Calculated properties

We ran HSE06 + one-dimensional multiphonon theory on the point defect As_O in monoclinic hafnium dioxide [P21/c] (3-coordinate O site, mean O–Hf bond length 2.08 Å, spin-only moments 1 μB (charge +2) and 0 μB (charge +1), charge +1 in a higher-lying local minimum) (remark: it has rearranged away from the named sites; one charge is never the lowest (negative U); other routes probably dominate; such values missed their lab check badly, and real capture can be far faster) and found that its direct multiphonon capture cross-section at 300 K (electron capture at charge +2) is 9.6e-24 cm², its direct multiphonon capture cross-section at 450 K (electron capture at charge +2) is 1.8e-22 cm², its direct multiphonon capture coefficient at 300 K (electron capture at charge +2) is 9e-17 cm³/s and its activation energy of the capture cross-section near 300 K (electron capture at charge +2) is 0.16 eV.
When the point defect Sb_Si in beta-trisilicon tetranitride [P63/m] (M_tot = 1 μ_B at q = 0, M_tot = 0 μ_B at q = -1, metastable state at q = 0) is calculated with DD-r2SCAN + one-dimensional multiphonon theory with HSE06 coupling (remark: it has rearranged away from the named sites; one charge is never the lowest (negative U); from an extrapolated curve; other routes probably dominate; near or past the s-wave limit, so it only shows fast capture; such values missed their lab check badly, and real capture can be far faster), the direct multiphonon capture cross-section at 300 K (hole capture at charge -1) is 4.2e-17 cm².